Calculated properties

When a (001)-oriented surface of B1 lanthanum monoantimonide (9.8 Å thick) is calculated with PET-OMat-S (machine-learned potential), the surface energy is 0.48 J/m2.